Task: estimate the r2SCAN+rVV10 on rescaled rev-vdW-DF2 geometries result for In-substituted Pt(111) (one host atom replaced in the top layer) (remark: the same calculation in rev-vdW-DF2 missed its lab check on pure metals).
Answer: substitution energy E_sub with InH3 gas minus 3/2 H2 as the In reservoir and solid Pt as the Pt reservoir -4.36 eV and E_seg (vs. equivalent site 4.6 Å deep, negative when this site is preferred) -0.64 eV

Task: estimate the RPBE on rescaled rev-vdW-DF2 geometries result for In substituting for one Al atom at a depth of 4.0 Å in Al-terminated Al3Ti(110) (remark: the same calculation in rev-vdW-DF2 missed its lab check on pure metals; not fully relaxed).
Answer: substitution energy E_sub with InH3 gas minus 3/2 H2 as the In reservoir and solid Al as the Al reservoir -0.74 eV

Task: estimate the BEEF-vdW on rescaled rev-vdW-DF2 geometries result for Ag in place of one Ir atom in the top plane of the stepped Ir(211) surface (remark: the same calculation in rev-vdW-DF2 missed its lab check on pure metals).
Answer: ΔE_sub (Ag from Ag(s), Ir to Ir(s)) -0.42 eV and E_seg (vs. equivalent site 4.6 Å deep, negative when this site is preferred) -2.06 eV

Q: What does rev-vdW-DF2 give for hydrogen replacing one aluminum atom in the outermost layer of the (111) surface of Al3Sc terminated by aluminum and scandium (H sits at the side of the vacancy, whose formation is included) (remark: this method missed its lab check on pure metals; metastable, as the impurity lies lower away from the site)?
A: The substitution energy (H taken from gaseous ½ H2, Al returned to solid Al) is 0.73 eV and the E_seg (vs. equivalent site 4.9 Å deep, negative when this site is preferred) is -0.83 eV.

Q: What does rev-vdW-DF2 give for Zn in place of one W atom in the top plane of the W(100) surface (remark: this method missed its lab check on pure metals; a whole plane shifted sideways, so it may depend on the slab's size)?
A: The ΔE_sub (Zn from Zn(s), W to W(s)) is -1.01 eV and the E_seg (vs. equivalent site 4.6 Å deep, negative when this site is preferred) is -2.44 eV.

Task: estimate the BEEF-vdW on rescaled rev-vdW-DF2 geometries result for Si-terminated Mo3Si(110) with one Mo atom 1.5 Å below the surface replaced by Sn (Sn relaxes off the site) (remark: the same calculation in rev-vdW-DF2 missed its lab check on pure metals).
Answer: substitution energy referenced to solid α-Sn and solid Mo 1.30 eV and E_seg (vs. equivalent site 4.1 Å deep, negative when this site is preferred) -1.61 eV

Q: What does r2SCAN+rVV10 on rescaled rev-vdW-DF2 geometries give for substitutional As at a site 5.2 Å below the Mo(111) surface (remark: the same calculation in rev-vdW-DF2 missed its lab check on pure metals)?
A: The substitution energy E_sub with AsH3 gas minus 3/2 H2 as the As reservoir and solid Mo as the Mo reservoir is 0.05 eV.

Task: estimate the BEEF-vdW on rescaled rev-vdW-DF2 geometries result for Si-substituted Ru(0001) (one host atom replaced in the top layer) (remark: the same calculation in rev-vdW-DF2 missed its lab check on pure metals).
Answer: ΔE_sub (Si from Si(s), Ru to Ru(s)) -1.52 eV and E_seg (vs. equivalent site 4.2 Å deep, negative when this site is preferred) -1.15 eV

Q: What does BEEF-vdW on rescaled rev-vdW-DF2 geometries give for Mo in place of one Rh atom 4.3 Å below the Rh(111) surface (remark: the same calculation in rev-vdW-DF2 missed its lab check on pure metals)?
A: The ΔE_sub (Mo from Mo(s), Rh to Rh(s)) is -0.97 eV.

Q: What does r2SCAN+rVV10 on rescaled rev-vdW-DF2 geometries give for substitutional Ru at a site 4.5 Å below the Ti(0001) surface (remark: the same calculation in rev-vdW-DF2 missed its lab check on pure metals; magnetic, but relaxed without spin)?
A: The ΔE_sub (Ru from Ru(s), Ti to Ti(s)) is -0.50 eV.

Q: What does BEEF-vdW on rescaled rev-vdW-DF2 geometries give for Al-terminated RuAl(100) with one Ru atom 4.3 Å below the surface replaced by Ti (remark: the same calculation in rev-vdW-DF2 missed its lab check on pure metals)?
A: The ΔE_sub (Ti from Ti(s), Ru to Ru(s)) is -0.05 eV.

Task: estimate the rev-vdW-DF2 result for substitutional S at a site 4.6 Å below the Ta(110) surface (remark: this method missed its lab check on pure metals).
Answer: S_Ta defect formation energy with chemical potentials from gas-phase H2S minus H2 for S and the elemental solid for Ta 0.00 eV

Q: What does r2SCAN+rVV10 on rescaled rev-vdW-DF2 geometries give for W substituting for one Si atom at a depth of 3.0 Å in Si-terminated NiSi2(111) (W relaxes off the site) (remark: the same calculation in rev-vdW-DF2 missed its lab check on pure metals)?
A: The ΔE_sub (W from W(s), Si to Si(s)) is 1.91 eV and the E_seg (vs. equivalent site 4.6 Å deep, negative when this site is preferred) is 0.09 eV.

Task: estimate the RPBE on rescaled rev-vdW-DF2 geometries result for Al in place of one Ni atom 0.2 Å below the Al/Ni-terminated NiAl(110) surface (remark: the same calculation in rev-vdW-DF2 missed its lab check on pure metals).
Answer: reaction energy for substituting Al for Ni, consuming solid Al and forming ferromagnetic solid Ni 0.49 eV and E_seg (vs. equivalent site 4.2 Å deep, negative when this site is preferred) -1.12 eV

Q: What does r2SCAN+rVV10 on rescaled rev-vdW-DF2 geometries give for Si-terminated NbSi2(10-12) with one Nb atom 3.3 Å below the surface replaced by Hf (remark: the same calculation in rev-vdW-DF2 missed its lab check on pure metals)?
A: The ΔE_sub (Hf from Hf(s), Nb to Nb(s)) is 0.21 eV and the E_seg (vs. equivalent site 4.1 Å deep, negative when this site is preferred) is -0.10 eV.

Q: What does rev-vdW-DF2 give for W-substituted Pd(100) (one host atom replaced in the top layer) (remark: this method missed its lab check on pure metals)?
A: The ΔE_sub (W from W(s), Pd to Pd(s)) is -0.37 eV and the E_seg (vs. equivalent site 3.9 Å deep, negative when this site is preferred) is 1.13 eV.

Task: estimate the BEEF-vdW on rescaled rev-vdW-DF2 geometries result for substitutional F at the Ni site 1.6 Å below the Ni/Si-terminated NiSi(010) surface (axes b < a < c, F relaxes off the site) (remark: the same calculation in rev-vdW-DF2 missed its lab check on pure metals; metastable, as the impurity lies over 1 eV lower away from the site).
Answer: energy to replace nickel with fluorine, using ferromagnetic solid nickel and gas-phase HF minus ½ H2 as reservoirs 3.42 eV and E_seg (vs. equivalent site 5.0 Å deep, negative when this site is preferred) 0.00 eV

Task: estimate the RPBE on rescaled rev-vdW-DF2 geometries result for Si-terminated CoSi2(111) with one Co atom 3.8 Å below the surface replaced by Sn (remark: the same calculation in rev-vdW-DF2 missed its lab check on pure metals; the thin clean slab is slightly more stable with its upper planes slid; metastable, as a structure with a displaced host atom lies lower).
Answer: substitution energy (Sn taken from solid α-Sn, Co returned to ferromagnetic solid Co) 3.80 eV

Task: estimate the BEEF-vdW on rescaled rev-vdW-DF2 geometries result for Zn in place of one Si atom 1.9 Å below the Si-terminated TaSi2(10-12) surface (remark: the same calculation in rev-vdW-DF2 missed its lab check on pure metals).
Answer: ΔE_sub (Zn from Zn(s), Si to Si(s)) 1.39 eV and E_seg (vs. equivalent site 4.2 Å deep, negative when this site is preferred) 0.30 eV

Task: estimate the r2SCAN+rVV10 on rescaled rev-vdW-DF2 geometries result for one I atom filling a single Si vacancy 3.0 Å beneath the Co/Si-terminated (100) facet of CoSi (remark: the same calculation in rev-vdW-DF2 missed its lab check on pure metals; the slab may have a lower magnetic state; the clean slab may be magnetic).
Answer: formation energy of substitutional I on the Si site relative to HI(g) − 1/2 H2(g) and Si(s) 5.53 eV

Task: estimate the RPBE on rescaled rev-vdW-DF2 geometries result for substitutional Si at the Al site 4.4 Å below the Al/Ir-terminated IrAl(110) surface (remark: the same calculation in rev-vdW-DF2 missed its lab check on pure metals).
Answer: ΔE_sub (Si from Si(s), Al to Al(s)) 0.93 eV

Q: What does rev-vdW-DF2 give for substitutional Hf at a site 4.1 Å below the Cu(111) surface (remark: this method missed its lab check on pure metals)?
A: The ΔE_sub (Hf from Hf(s), Cu to Cu(s)) is 0.28 eV.

Task: estimate the rev-vdW-DF2 result for In in place of one Si atom 2.6 Å below the Si-terminated MnP-type RhSi(011) surface (axes b < a < c) (remark: this method missed its lab check on pure metals).
Answer: substitution energy E_sub with InH3 gas minus 3/2 H2 as the In reservoir and solid Si as the Si reservoir -0.41 eV and E_seg (vs. equivalent site 4.2 Å deep, negative when this site is preferred) -0.35 eV

Task: estimate the BEEF-vdW on rescaled rev-vdW-DF2 geometries result for Al substituting for one Si atom at a depth of 4.5 Å in Si-terminated IrSi(011) (axes b < a < c) (remark: the same calculation in rev-vdW-DF2 missed its lab check on pure metals).
Answer: ΔE_sub (Al from Al(s), Si to Si(s)) 0.26 eV

Q: What does BEEF-vdW on rescaled rev-vdW-DF2 geometries give for substitutional Mo on the Si site 3.5 Å below the Ni-terminated δ-Ni2Si(100) surface (axes b < a < c) (remark: the same calculation in rev-vdW-DF2 missed its lab check on pure metals; the clean slab may be magnetic; metastable, as a structure with a displaced host atom lies lower)?
A: The ΔE_sub (Mo from Mo(s), Si to Si(s)) is 2.75 eV.

Task: estimate the r2SCAN meta-GGA result for amorphous Ti47N33O20 with one Ti atom replaced by Ta (mean over sites) (remark: not checked against measurements; a learned potential made the glass).
Answer: substitution energy with bulk Ta and bulk Ti as reference states 1.36 eV

Task: estimate the BEEF-vdW on rescaled rev-vdW-DF2 geometries result for P_Si defect 2.8 Å beneath the Si/Ti-terminated (131) surface of C54 TiSi2 (axes a < b < c) (remark: the same calculation in rev-vdW-DF2 missed its lab check on pure metals).
Answer: substitution energy E_sub with PH3 gas minus 3/2 H2 as the P reservoir and solid Si as the Si reservoir -0.55 eV and E_seg (vs. equivalent site 4.6 Å deep, negative when this site is preferred) 0.01 eV

Q: What does r2SCAN+rVV10 on rescaled rev-vdW-DF2 geometries give for Sb_Al in Al3Ta(110) (Al-terminated, top-plane site) (remark: the same calculation in rev-vdW-DF2 missed its lab check on pure metals)?
A: The substitution energy E_sub with SbH3 gas minus 3/2 H2 as the Sb reservoir and solid Al as the Al reservoir is -1.75 eV and the E_seg (vs. equivalent site 5.3 Å deep, negative when this site is preferred) is -1.88 eV.

Task: estimate the BEEF-vdW on rescaled rev-vdW-DF2 geometries result for substitutional P on one Si site 4.4 Å below the Si-terminated (112) surface of tetragonal WSi2 (remark: the same calculation in rev-vdW-DF2 missed its lab check on pure metals).
Answer: substitution energy E_sub with PH3 gas minus 3/2 H2 as the P reservoir and solid Si as the Si reservoir -0.08 eV

Task: estimate the RPBE on rescaled rev-vdW-DF2 geometries result for P in place of one N atom 4.3 Å below the TiN(100) surface (remark: the same calculation in rev-vdW-DF2 missed its lab check on pure metals).
Answer: substitution energy (P taken from gaseous PH3 minus 3/2 H2, N returned to gaseous NH3 minus 3/2 H2) 3.11 eV

Task: estimate the BEEF-vdW on rescaled rev-vdW-DF2 geometries result for arsenic replacing one silicon atom in the outermost layer of the (210) surface of TiSi terminated by silicon and titanium (axes b < c < a) (remark: the same calculation in rev-vdW-DF2 missed its lab check on pure metals).
Answer: substitution energy E_sub with AsH3 gas minus 3/2 H2 as the As reservoir and solid Si as the Si reservoir -1.66 eV and E_seg (vs. equivalent site 5.0 Å deep, negative when this site is preferred) -1.35 eV

Q: What does r2SCAN+rVV10 on rescaled rev-vdW-DF2 geometries give for substitutional Pt at the Ru site 2.2 Å below the Ru/Si-terminated (110) surface of CsCl-type RuSi (remark: the same calculation in rev-vdW-DF2 missed its lab check on pure metals)?
A: The ΔE_sub (Pt from Pt(s), Ru to Ru(s)) is 0.52 eV and the E_seg (vs. equivalent site 4.2 Å deep, negative when this site is preferred) is -0.39 eV.